germanium monosulfide, freestanding sheet by PET-OMAD-S (machine-learned potential) (remark: without LO-TO splitting) → ω_max(Γ) 332 cm-1
Ruddlesden-Popper barium orthoplumbate (No. 139), P = 5 GPa by DFT-PBE (remark: without LO-TO splitting) → ω_max(Γ) 583 cm-1
vacancy-ordered double perovskite rubidium hexabromostannate (No. 225) by DFT-PBE (remark: without LO-TO splitting) → ω_max(Γ) 198 cm-1
Cd₂SeTe (No. 160), +2% isotropic strain within the (0001) plane by DFT-PBE (remark: without LO-TO splitting) → ω_max(Γ) 161 cm-1
TiW (No. 65), +3% isotropic strain within the (010) plane by DFT-PBE (remark: without LO-TO splitting) → ω_max(Γ) 210 cm-1
rutile tin dioxide (No. 136), uniaxially strained by +0.75% along [001] by DFT-PBE (remark: without LO-TO splitting) → ω_max(Γ) 705 cm-1 [expt.: unstrained SnO2 (rutile, P42/mnm): highest zone-centre phonon 776 cm⁻¹ (single crystal, B2g, Raman)]
Si₄VW₂Zr (No. 6) by SevenNet-l3i5 (machine-learned potential) (remark: without LO-TO splitting) → ω_max(Γ) 448 cm-1
pyrochlore Lu2Zr2O7 (Fd-3m) by DFT-PBE (remark: without LO-TO splitting) → ω_max(Γ) 763 cm-1